First-principles data

Cs(UO2)2(C2O4)2(OH)·H2O in P21/m, monoclinic; r²SCAN+U; electron density-of-states effective mass 44 m_e; 300 K effective density of conduction-band states N_C 7.4e+21 per cm³; E_CB2 − E_CB1 0.00 eV; effective hole mass 3.6 m_e; density-of-states mass m_d* for holes 7.4 m_e; effective density of states in the valence band at room temperature 5e+20 per cm³
InZr6Mg in P4/mmm, tetragonal; r²SCAN; imaginary part of the interband dielectric function at 3 eV 17; imaginary part of the interband dielectric function at 5 eV 5.6
Cs2RbPaO4 in P2/m; r²SCAN; energy separation between the two highest valence bands 0.63 eV
La3SrGe8 in P-4m2, tetragonal; r²SCAN; plasma energy ħω_p 3.38 eV; √⟨v_F²⟩ 4.73 ×10⁵ m/s; electrical resistivity times electron MFP 22.1 ×10⁻¹⁶ Ω m²; minimum plasma energy ħω_p 3.17 eV; max. plasma freq. 3.76 eV; best-axis ρλ 19.4 ×10⁻¹⁶ Ω m²
TiTl2S4 in Pbca, orthorhombic; r²SCAN + SOC; spin splitting of the valence band 0.00 meV; linear spin-splitting coefficient for holes 0.00 eV Å; conduction-band spin splitting 0.00 meV; conduction-band spin-splitting coefficient α 0.00 eV Å
Fe4HfY in F-43m, cubic; r²SCAN; Y atomic magnetic moment μ(Y) -0.48 Bohr magnetons; Hf atomic magnetic moment μ(Hf) -0.84 Bohr magnetons; Fe atomic magnetic moment μ(Fe) 2.53 Bohr magnetons
Ga3InPd4 in R3, rhombohedral; r²SCAN; bulk modulus K 137 GPa
Sr2Cu6P3 in P-62m; r²SCAN; volume-normalised absorption cross-section of a small spherical particle in water over 400–700 nm 15 μm²/μm³; volume-normalised absorption cross-section of a small spherical particle in water over 700–1350 nm 5.9 μm²/μm³